Formula & Space group & Case & Theory & Remark & Result \\
\hline
Y3Pd2Al7 & R-3m & - & SG4 & - & average DOS within approximately ±0.4 eV of the Fermi level 0.494 states/eV per atom \\
BiSeBr & P3m1 & free-standing 2D crystal, thickness of 4 layers & TPSS & - & directionally averaged hole effective mass (harmonic mean) 1.214 m0 \\
CdSn2O2Br2 & C2/m & free-standing 2D crystal, thickness of 3 layers & r2SCAN+rVV10 & - & cleaving energy 0.3 J m-2 \\
TiMoN & P4/nmm & Sb substituting for Mo (Sb_{Mo}), 1/8 substitution & DFT-r2SCAN & - & average DOS within approximately ±0.4 eV of the Fermi level 0.526 states/eV per atom \\
IrPtNi3Al5 & P4mm & (110) surface, 4.1 Å thick film & DFT-HSE06 & - & calculated band gap 0.0 eV \\
PrCo2Si2 & I4/mmm & - & DFT-PBEsol & - & lattice parameter a 3.890 Å; length of lattice vector c 9.682 Å \\
Sc6Zn5Si & Cmmm & (010) surface, 21.0 Å thick film & HISS & - & average DOS within approximately ±0.2 eV of the Fermi level 0.592 states/eV per atom \\
Sc3As2Te & P6_3/mmc & P substituting for Te (P_{Te}), 1/8 substitution & DFT-PBEsol & - & average DOS within approximately ±0.4 eV of the Fermi level 0.280 states/eV per atom \\
ScInGe2O7 & C2 & Ca substituting for Sc (Ca_{Sc}), 1/4 substitution & r2SCANh & - & calculated largest energy gap near the Fermi level 3.737 eV; calculated energy gap between occupied and unoccupied states 0.333 eV; net spin magnetization integrated over the cell 1 Bohr magnetons; maximum atom-resolved spin moment 0.223 Bohr magnetons \\
Sc2TiB6 & P-31m & Lu substituting for Sc, 1 in 12 & DFT-HSE06 & - & ΔE_sub 0.9 eV \\
VPt14Zn & P4/mmm & Pd substituting for Pt (Pd_{Pt}) (site 1 of 5), 1/28 substitution & r2SCAN+rVV10 & - & ΔE_sub -0.3 eV \\
Ba2RuH6 & Fm-3m & neutral Ru vacancy, 36-atom cell & DFT-PBEsol & - & net spin magnetization integrated over the cell 2 Bohr magnetons; maximum atom-resolved spin moment 0.495 Bohr magnetons \\
FeSN & Pmn2_1 & - & DFT-PBEsol & - & net magnetization 0.3 μ_B/atom \\
ScAuSi & P-6m2 & (11-20) surface, 6.3 Å thick film & r2SCAN+rVV10 & doubtful: it includes the strain energy of another functional's geometry & surface energy σ 1.8 J m-2 \\
Sr2Pt2In & C2/c & (010) surface, 5.9 Å film & DFT-HSE06 & doubtful: it includes the strain energy of another functional's geometry & surface energy σ 0.9 J m-2 \\
W2CrTeO12 & P1 & neutral W monovacancy (V_{W}) (5-fold site), 32-atom supercell & GW (G0W0 from r2SCAN) & - & calculated largest energy gap near the Fermi level 1.917 eV; calculated energy gap between occupied and unoccupied states 1.917 eV \\